Simulation summary

La₂Y₃ intermetallic [R3̄m] was studied in r2SCAN, where its E_f equals 0.02 eV/atom.